We ran transition-state theory on r2SCAN+rVV10 on the reaction O-H* + Hf(NMe2)4 → O-Hf(NMe2)3* + HNMe2 (Hf(NMe2)4 = tetrakis(dimethylamido)hafnium) at a full inhibitor layer of acetylacetone (enol) (bound by Hacac + OH* → C5H7O2* + H2O; 3.3 per nm²), less one molecule per cell, on non-crystalline HfO2 with 6.7 surface OH groups per square nanometer (lateral cell area 1.19 nm², under 10 Pa of gas) (remark: not checked against measurements; a surface atom is drawn up, over an unknown barrier; an unconfirmed saddle; one patch of a glass that a learned potential made; with estimated vibrations) and found that its log10 of the net rate per site in s⁻¹, ignoring competing reactions (150 °C) is -14.8, its log10 of the net rate per site in s⁻¹, ignoring competing reactions (250 °C) is -13.2 and its log10 of the net rate per site in s⁻¹, ignoring competing reactions (350 °C) is -12.1.